{"formula": "tetragonal (P42/nmc) Hf0.5Zr0.5O2 with Ti on 6.25% of the cation sites", "case": "stress-free, one quasi-random Hf15Zr15Ti2O64 cell", "xc": "r2SCAN+rVV10", "effective coordination number of oxygen": 3.1, "average bond length lav of O [angstrom]": 2.118}
{"formula": "aqueous cleavage of the Ge-S bond of Ge(OH)3-SGeH3 (a cluster model of sulfur-passivated germanium) by F⁻", "case": "3 added explicit waters, c(etchant) = 1 mol/L, along the associative path", "xc": "PBE0-D3(BJ)/SMD//B3LYP-D4", "remark": "this method missed its lab check", "effective activation Gibbs energy at 25 °C (maximum rise above the lowest preceding minimum, reactants included) [kJ mol⁻¹]": 44.5, "decadic logarithm of the Eyring–Polanyi rate per bond in s⁻¹ at 25 °C with etchant at 1 mol dm⁻³": 5.0}
{"formula": "germanium triphosphide", "sg": "R-3m", "case": "cell and coordinates from the r²SCAN meta-GGA", "xc": "HSE06 + Boltzmann transport with a constant mean free path", "remark": "not checked against measurements", "three-axis average of the transverse orbital MR at a field-mean free path product of 100 T nm [%]": 0.63, "three-axis average of the transverse orbital MR at a field-mean free path product of 1000 T nm [%]": 23, "orbital magnetoresistance with field parallel to current (average of three axes, B times mean free path = 100 T nm) [%]": 0.35, "orbital magnetoresistance with field parallel to current (average of three axes, B times mean free path = 1000 T nm) [%]": 14}
{"formula": "diamond cubic Si", "sg": "Fd-3m", "case": "N on Si's site, neutral, 1 unpaired electron, N relaxed off the site, 1e20 defects/cm³", "xc": "PBEsol (partly with r2SCAN force constants) + T-matrix and Boltzmann transport", "remark": "the same calculation in r2SCAN missed its lab check; leaves out scattering by the defect's spin or reorientation; from a small supercell, whose images affect the defect strongly; sensitive to a small gap between the defect's levels", "κph at T = 200 K [W/mK]": 101, "κph at T = 400 K [W/mK]": 53.0, "κph at T = 600 K [W/mK]": 36.9}
{"formula": "zinc-blende SiGe", "sg": "F-43m", "case": "Pt on Si's site, an ordered alloy, net spin 1 μB at charge -1 and 0 μB at charge -2", "xc": "HSE06 hybrid DFT", "remark": "the same atoms are lower as another defect; the spin is unsure; such energies were too low in their lab check", "vertical optical ionization energy, electron to the conduction band, initial charge state -2 [eV]": 0.17, "vertical emission energy for radiative hole capture at charge state -2 [eV]": 0.92}
{"formula": "reconstructed fluorinated wurtzite ZnO(10-10) surface bearing F, after adsorption of 4.5 HF molecules per nm²", "case": "lateral cell area of 1.34 nm²", "xc": "r2SCAN+rVV10", "remark": "a rebuilt layer, which a real surface needn't reach", "Bader charge state (average net charge) of newly added H attached to 1 O [e]": 0.62, "mean length of the H-O bonds formed by added H with O coordination number 1 [angstrom]": 0.968}
{"formula": "amorphous InGaZnO_x (In/Ga/Zn molar ratio 1/2/1)", "case": "Ga atom (bonded to 4 O at 1.80 to 1.88 Å), pristine structure from quench run 1", "xc": "HSE06 on r2SCAN geometries", "remark": "such values missed their lab check; a learned potential made the glass", "nuclear quadrupole coupling constant C_Q of ⁷¹Ga [MHz]": 19.2}
{"formula": "hcp Ru(10-10) with one adsorbed F atom per cell", "case": "cut with its top layer 0.78 Å above the next, 92 Å² surface cell", "xc": "PBEsol + Boltzmann transport", "remark": "the same calculation in r2SCAN missed its lab check", "fraction of drift momentum lost in surface scattering, 1 - p (0 if specular)": 0.593, "current-direction-averaged slope of film resistivity versus inverse thickness per surface, thick-film limit [μΩ cm nm]": 4.02, "(ρ − ρ_bulk)·d per surface of a thick film, current parallel to [1-210] [μΩ cm nm]": 4.91, "(ρ − ρ_bulk)·d per surface of a thick film, current parallel to [0001] [μΩ cm nm]": 3.13, "per-defect diffuse scattering cross section [Å²]": 13.8, "ρt (defective) − ρt (clean), scaled to an areal defect density of 1 nm⁻² [μΩ cm nm]": 0.93}